HSE06 on r2SCAN geometries predicts that an O atom (bonded to 1 In and 2 Ga; 2.97 Å from the defect) at an O vacancy holding one H (charge -1; as H on metal; the missing O was bonded to 3 Ga; nearest metals Ga at 1.4 Å, Ga at 1.9 Å, Ga at 2.0 Å, Ga at 3.2 Å and Ga at 3.5 Å) in amorphous indium-gallium oxide (1:5 In:Ga) (remark: such values missed their lab check; a learned potential made the glass; metals trap two of the electrons, and in HSE06 such forms are almost never as stable as charge +1) has a ¹⁷O quadrupole coupling constant (C_Q) of 5.37 MHz.

r2SCAN with semicore states gives an O atom (bonded to 3 Ga at 1.85 to 2.05 Å) in am-Ga₂O₃ (defect-free, melt-quenched sample 8) (remark: such values missed their lab check; a learned potential made the glass) a ¹⁷O quadrupole coupling constant (C_Q) of 6.14 MHz.

PBEsol on r2SCAN+rVV10 geometries gives a slab model of the tetragonal HfO₂ (001) surface (P42/nmc, free-standing, 6 cation layers) (orientation given for a 3.6 × 3.6 × 5.2 Å bulk cell, each surface carrying 1 adsorbed NH₃ per 25 Å²) (remark: not checked against measurements; the film left that phase as it relaxed, and what it became depends on the search; the bare film is only metastable) a total-energy change on adsorption per NH₃ added to the pristine slab (negative if stabilizing) of -1.689 eV.

DFT (r2SCAN) predicts that an O vacancy near the interface of SiO2 on the polar faces of GaN (3.0 Å into the amorphous SiO2 from interface 1, the Ga face, (0001), of GaN against SiO2, total charge 0, reaction: Si-Si + H2O → Si-OH + H-Si) (remark: one path at one site in one model; may include a change elsewhere in the stack; only H's modes are counted; not checked against measurements) has a zero-point energy contribution to the forward reaction barrier for hydrogen (¹H) of -0.158 eV, a change in forward barrier height due to zero-point energy, deuterated of -0.112 eV, a ΔE_ZPE,rev (H) of -0.097 eV, a zero-point energy correction to the reverse barrier for deuterium of -0.068 eV, a ΔE_ZPE (reaction, H) of -0.062 eV and a ZPE correction to ΔE_rxn with D in place of H of -0.044 eV.

harmonic transition-state theory on RPBE//rev-vdW-DF2 gives AlCl₃* → AlCl₂* + Cl* on Al/Ni-terminated NiAl(110) with 3.0 (EtCp) per nm² already adsorbed (slab cell with a surface area of 1.64 nm²) (remark: any barrier to entering the layer is left out; may be too fast, as any rise to the separated fragments isn't counted) a log10 of the reactive sticking coefficient at 300 °C, neglecting site blocking by the layer of -6.4.

r2SCAN + T-matrix and Boltzmann transport predicts that a vacancy on the Ga sublattice of ZnInGaO₄ (IGZO) in R3m (ordered model, q = -3, n_def = 1×10²⁰ cm⁻³, without phonon-carrier scattering) (remark: this method missed its lab check on dopants that give free carriers; the defect's scattering is probably a little low; the real, disordered material conducts heat much less well; a lower structure may have been missed; this charge state may not be the stable one) has a phonon thermal conductivity parallel to the c-axis at T = 300 K of 12.7 W/m-K.

r2SCAN+rVV10 predicts that nonpolar orthorhombic HfO₂ (space group Pbcn) with La substituting 6.25% of the cations, 1.56% of the O sites vacant for charge compensation and a further 3.12% of the O sites vacant without compensation (relaxed lattice parameters and positions (zero stress), one Hf₃₀La₂O₆₁ SQS, no configurational averaging) (remark: an electronic state is unsure) has an average volume per cation of 36.59 Å^3.

RPBE//rev-vdW-DF2 predicts that a SiH adsorbate on Si-terminated Mo₃Si(110) bearing 4.4 Cl atoms nm⁻² (slab cell with a surface area of 1.35 nm²) (remark: the same calculation in rev-vdW-DF2 missed its lab check on clean surfaces) has a formation energy referenced to gas-phase SiH₄ and H₂ of -0.48 eV.

r2SCAN+rVV10 gives layered hexagonal (held flat) Zn0.67Mg0.33O with Zr on 2.08% of the cation sites and compensating vacancies on 2.08% of the cation sites (stress-free, one quasi-random Zn30Mg16ZrO48 cell) a mean Bader net atomic charge on zinc of 1.30 e, a mean Bader net atomic charge on magnesium of 1.74 e, a mean Bader net atomic charge on zirconium of 2.56 e and a mean Bader net atomic charge on oxygen of -1.45 e.

PBEsol on HSE06 geometries predicts that the C-P pair (C_P–P_In) in zinc-blende indium monophosphide in F4̄3m (charge 0, spin 1/2, about Cs symmetry, nucleus: C with 1 P at 1.79 Å and 3 In at 2.32 to 2.35 Å, part of the defect, 3.82 Å from the atom with the most spin) has a ¹³C Fermi contact term a of 68.9 MHz, a ¹³C anisotropic hyperfine parameter b (A∥ = a + 2b) of 3.82 MHz and a spin-up minus spin-down electron count in the atom's Voronoi cell of 0.052 electrons.

ωB97X-D3(BJ) predicts that the gas-phase protolysis Ti(N(CH3)2)4 + CH3CH(CH3)OH → Ti(CH3CH(CH3)O)(N(CH3)2)3 + HN(CH3)2 has a Ti–O internuclear separation for the new bond in the first-listed product of 1.81 Å, a Mayer bond order between the newly bonded Ti and O atoms in the first product of 0.90, a Hirshfeld charge of Ti in the first product of 0.53 e, a r_H–N (new bond in product 2) of 1.01 Å and a BO_Mayer(H–N) of the new bond in product 2 of 0.98.

r2SCAN ΔSCF on r2SCAN+rVV10 geometries predicts that a C atom (bonded to 3 H and C; one of 2 alike) of intact adsorbed HNEt2 on Ru(0001) surface with a 1/4 ML p(2×2) oxygen adlayer in hcp hollow sites (at a coverage of 0.99/nm²) (remark: its lab check passed, but had no case like this; the hole is probably overscreened in this small cell) has an EB(C 1s) (EF = 0, calibrated to one experimental line) of 284.62 eV.

transition-state theory on RPBE//r2SCAN+rVV10 predicts that the etch step NF3(g) → F (on 1 Ti) + F (on 2 Ti) + NF (on 1 O), which frees NOF, with the surface's Ti-O and Ti-O parted (NF3 breaking its N-F bond) on bare anatase TiO₂ (101) slab (1.16 nm² slab cell) (remark: not checked against measurements) has a log10 of the pseudo-first-order rate constant in s⁻¹ per free site, from the gas at 1 Torr and 25 °C of -14.9, a log10 of the pseudo-first-order rate constant in s⁻¹ per free site, from the gas at 1 Torr and 250 °C of -7.8 and a log10 of the pseudo-first-order rate constant in s⁻¹ per free site, from the gas at 1 Torr and 600 °C of -3.8.

PBE0-D3(BJ) on r2SCAN+rVV10 geometries gives the reaction Si-O + CH3OH → Si-OCH3 + H-O of one molecule with one Si-O bond in organosilicate glass (SiCOH) with one methyl group to three Si (modelled as Si30C10O55H30) (at one 1.63 Å bond picked for a low transition state, with the attacked Si bonded to 4 O, and the leaving O to 2 Si at an angle of 126° to the bond) (remark: the glass is a bond-switching model) a calculated band gap at Γ of the host cell before the molecule is added of 8.08 eV, a calculated cell bandgap at the Γ point with the molecule adjacent, prior to reaction of 7.01 eV, a calculated transition-state band gap at Γ of 8.10 eV and a calculated HOMO–LUMO gap of the product cell at Γ of 8.10 eV.

r2SCAN-D4//ωB97X-D3(BJ) predicts that the insertion reaction NbF₅ + GeH₂ → Nb(GeH₂F)F₄ in the gas phase (remark: the same calculation in ωB97M-V missed its lab check on activation energies) has an enthalpy change at 298 K from the separated reactants to the singlet activated complex of step 2 of 2 of -79.5 kJ/mol.

hybrid DFT (HSE06) gives a Si dangling bond (backed by three Si, a centre of the Pb family) with B in place of the Si near the interface of Si₄O₅N₂ on a Si(001) substrate (at a depth of 0.9 Å in the Si from interface 1) (remark: one site in one model; not checked against measurements) a passivation reaction energy (negative if exothermic) exchanging atoms with α-rhombohedral B and Si (Fermi level at mid-gap of Si) of 0.48 eV.

PBEsol ΔSCF on r2SCAN+rVV10 geometries predicts that an F atom (bonded to Ge of the surface; F-surface Ge 1.74 Å) of reacted ClF3 (split into ClF (with no bond to the surface) and 2 × F (on Ge)) on OH/H-terminated Ge(100)-(2×1) (one of each per dimer, all OH on the same side of the dimer row) (at a coverage of 0.78/nm²) (remark: other products may be lower) has a F 1s core ionization energy (relative to the vacuum level of the surface with no adsorbate, calibrated using one experimental peak) of 688.82 eV.

PBE0-D3(BJ)//ωB97X-D3(BJ) predicts that the gas-phase dissociative ionization e⁻ + Nb(iPr)F4 → Nb(iPr)F3⁺ + F + 2 e⁻ (remark: not checked against measurements) has a minimum energy thermochemically required for the reaction at 0 K of 12.34 eV.

r2SCAN+rVV10 gives an O vacancy near the interface of SiO2 on the polar faces of 4H-SiC (5.2 Å into the amorphous SiO2 from interface 1, the Si face, (0001), of 4H-SiC against SiO2, total charge 0, reaction: Si-Si + a free H atom → Si• + H-Si, or a bridge of H) (remark: one path at one site in one model; the start is hardly a minimum; not checked against measurements) a reaction energy ΔEr (EFS − EIS) of -1.91 eV.

ωB97M-V/SMD//B3LYP-D4 gives the aqueous cleavage of the Si-N bond of Si(OH)3-NHSiH3 (a cluster model of silicon nitride) by water (no further explicit waters, etchant at 1 mol/L, direct path with no adduct) (remark: this method missed its lab check; ωB97M-V's Si-N barriers are far below those from measured etch rates) a gas-phase ΔEel part of the activation Gibbs energy at 25 °C of 154.6 kJ/mol, an implicit-solvent correction to the activation free energy at 25 °C of -64.9 kJ/mol, a vibrational zero-point term in the activation Gibbs energy at T = 25 °C of 10.8 kJ/mol, a thermal enthalpy correction to ΔG‡ (excluding ZPE) at 25 °C of -1.4 kJ/mol and an entropic barrier −TΔS‡ at 25 °C of 24.3 kJ/mol.

harmonic transition-state theory on r2SCAN+rVV10//rev-vdW-DF2 predicts that CH₂NCH* → CH₂NC* + H*, Al/Cu-terminated η2-CuAl(001), axes b < c < a (remark: the same calculation in rev-vdW-DF2 missed its lab check on barriers) has a log10 of the forward rate constant in s⁻¹ at 200 °C of -1.5, a log10 of the forward rate constant in s⁻¹ at 300 °C of 1.2, a log10 of the forward rate constant in s⁻¹ at 400 °C of 3.1 and a log10(k_rev/s⁻¹) at 300 °C, per site at unit coverages of 6.8.

DFT (r2SCAN) predicts that interstitial Cu at the Σ3 (112)[1-10] symmetric tilt grain boundary in rock-salt TiN (A = 0.88 nm² per solute) (remark: not checked against measurements) has a Rice-Wang change in work of separation per solute atom, solute at its most stable site on either fracture surface (negative if embrittling) of -1.00 eV, a change in work of separation per unit area (solute at its most stable site on either fracture surface) of -0.18 J/m² and an energy to transfer the solute from an interstitial site in bulk TiN to its most stable site on either fracture surface of -6.89 eV.

optB86b-vdW on r2SCAN geometries predicts that Os substituting for Rh (Os_Rh) in RhSi (rhodium monosilicide) in Pnma (element-rich limits at μi = μi(pure element) or where a vacancy formation energy reaches zero, other compounds neglected) (remark: not checked against measurements) has a solution energy of Os under Rh-rich conditions, relative to bulk Os of 1.02 eV and a solution energy of Os under Si-rich conditions, relative to bulk Os of -0.54 eV.

G0W0@ωB97X-D3(BJ)//ωB97X-D3(BJ) predicts that gaseous Mg(CF3)Cl (name: chloro(trifluoromethyl)magnesium) (remark: not checked against measurements) has a BE of occupied level 2 (levels counted from the highest, degeneracies grouped) of 12.0 eV, a BE of occupied level 3 (levels counted from the highest, degeneracies grouped) of 13.2 eV, a BE of occupied level 4 (levels counted from the highest, degeneracies grouped) of 14.7 eV, a BE of occupied level 5 (levels counted from the highest, degeneracies grouped) of 15.3 eV, a BE of occupied level 6 (levels counted from the highest, degeneracies grouped) of 16.3 eV and a BE of occupied level 7 (levels counted from the highest, degeneracies grouped) of 18.6 eV.

DFT (r2SCAN) gives an In atom (bonded to 5 O; 2.87 Å from the defect) at an O vacancy holding two H (charge +2; as one H on metal and a hydroxyl; the missing O was bonded to 4 In; nearest metals In at 2.1 Å, In at 2.3 Å, In at 2.5 Å, In at 2.6 Å and Ga at 3.3 Å) in amorphous In-Ga-Zn oxide (In:Ga:Zn = 4:1:1) (remark: such values missed their lab check, which had only other elements; a learned potential made the glass) a C_Q(¹¹⁵In) of -255 MHz and an EFG asymmetry parameter η of 0.23.

r2SCAN+rVV10 predicts that a gain peak (mostly the O-H stretch of hydrogen-bonded OH bonded to Al) in the infrared difference spectrum (after less before, reacting groups only, field normal to the surface, 20 cm-1 line width) of the step O-H* + SiMe3(NMe2) → O-SiMe3* + HNMe2 on AlN(101̄0) with 1 ML OH atop surface Al and 1 ML H atop surface N (one per site) (0.9 nm² per periodic cell) (remark: the product may have lower forms) has a harmonic frequency of 3690 cm-1.

r2SCAN ΔSCF on r2SCAN+rVV10 geometries gives a surface Zn atom (bonded to 4 O; 1.1 Å below the adsorbate-free surface's top heavy atom) beside the adsorbed product of the step AlMe2* → AlMe* + Me* (earlier: AlMe3 monomer dissociates at its bond to Me) on bare wurtzite ZnO(101̄0) surface (at a coverage of 0.75/nm²) (remark: its lab check passed, but had no case like this; its calibration, in a metal, may not carry over; the product may have lower forms) a Zn 2p3/2 core ionization energy (relative to the vacuum level of the surface with no adsorbate, calibrated using one experimental peak) of 1026.49 eV.

RPBE//rev-vdW-DF2 predicts that the Langmuir–Hinshelwood step HI* + F* → HF* + I* on the (111) surface of Rh precovered with 11.9 F per nm² (slab cell with a surface area of 1.01 nm²) (remark: not checked against measurements; an adsorbed state may be short-lived) has a reaction energy relative to isolated adsorbed species, without coadsorbate interactions of -3.27 eV.

PBEsol on HSE06 geometries gives Hg substituting for In (Hg_In) in c-diindium trioxide (charge 0, spin 1/2, on the In site with 6 O at a mean 2.19 Å, about C2 symmetry, nucleus: In with 6 O at 2.12 to 2.23 Å, 2.23 Å from the atom with the most spin, mean of 2 alike) (remark: the isotropic part lacks core polarization) an A_iso(¹¹⁵In) of -52.4 MHz and an axial component of the ¹¹⁵In hyperfine tensor, (A∥ − a_iso)/2 of -0.56 MHz.

binary-encounter-Bethe (BEB) theory on G0W0 levels//ωB97X-D3(BJ) predicts that gaseous PhSH (name: benzenethiol) (remark: not checked against measurements) has a total ionisation cross section σ_ion for 10 eV electrons of 0.454 Å², a total ionisation cross section σ_ion for 12 eV electrons of 1.37 Å², a total ionisation cross section σ_ion for 15 eV electrons of 3.47 Å², a total ionisation cross section σ_ion for 20 eV electrons of 7.43 Å², a total ionisation cross section σ_ion for 30 eV electrons of 13.1 Å² and a total ionisation cross section σ_ion for 50 eV electrons of 17.4 Å².

r2SCAN+rVV10 predicts that the reaction Br* + H* → HBr(g) (recombinative desorption) at two neighbouring top atoms (Ge-Br and Sn-H) on otherwise H-covered Ge(111) (1.25 nm² cell) (remark: not checked against measurements) has a ΔE_rxn (separated products) of 2.16 eV.

harmonic transition-state theory on RPBE//rev-vdW-DF2 predicts that CH₃CH₂I* → CH₃CHI* + H* on acac-precovered Ir(111) (3.1 acac/nm²) (1.61 nm² cell, acac: acetylacetonate) (remark: the layer rearranges into a higher form than its reference, and a lower one may exist; the layer rearranges into a lower form than its reference; the layer has a lower arrangement that the search missed; the search may have missed a lower arrangement of the layer) has a log10(k_rev/s⁻¹) at 300 °C, per site at unit coverages of 8.1.